| Crystal | Symmetry | Method | Remark | Result |
|---|---|---|---|---|
| La2 Na2 S1 Se3 | P3m1 | OFR2 | - | hole mass (harmonic mean over directions) 0.835 m_e |
| Ga6 In1 P7 | R3m | PBEsol+D3 | - | hole mass (harmonic mean over directions) 0.303 m_e |
| Sr2HfSe4 | I4/mmm | GLLB-SC | - | hole mass (harmonic mean over directions) 0.747 m_e |
| Ga3 Ge4 In1 O14 | R-3m | DFT-r2SCAN | doubtful | hole mass (harmonic mean over directions) 1.798 m_e |
| Cs1 K1 Li2 Te4 Zr1 | P2 | DFT-PBEsol | - | hole mass (harmonic mean over directions) 0.640 m_e; shear modulus (Hill average) 7.75 GPa; Young's modulus (Hill average) 19.54 GPa; Poisson's ratio (Hill average) 0.261; longitudinal speed of sound in a polycrystal 2.405 km/s |
| Hf1 Pt1 Se6 Sn1 | P312 | vdW-DF | - | hole mass (harmonic mean over directions) 1.044 m_e |
| Sr3W2O9 | R-3m | SOGGA11 | doubtful | hole mass (harmonic mean over directions) 1.611 m_e |
| Cs2TaNbO6 | Imm2 | DFT-r2SCAN | - | hole mass (harmonic mean over directions) 2.710 m_e |
| Mg2 O7 Sr1 Zr2 | Imm2 | DFT-PBEsol | - | hole mass (harmonic mean over directions) 1.634 m_e; shear modulus (Hill average) 71.96 GPa; Young's modulus (Hill average) 185.6 GPa; Poisson's ratio (Hill average) 0.289; longitudinal speed of sound in a polycrystal 7.153 km/s |
| Br2 P1 Sb1 Sr4 | I-4m2 | DFT-r2SCAN | - | hole mass (harmonic mean over directions) 0.633 m_e; highest zone-centre vibration of the computed cell 254.6 cm⁻¹; energy of mixing from Sr2SbBr and Sr2PBr in the I41/amd structure 12.91 meV/atom |
| In1 N5 Sc2 Y2 | Immm | DFT-r2SCAN | - | hole mass (harmonic mean over directions) 0.444 m_e |
| Ba3 Ga2 O9 W1 | P-3m1 | r²SCAN+D3(BJ) | doubtful | hole mass (harmonic mean over directions) 1.282 m_e |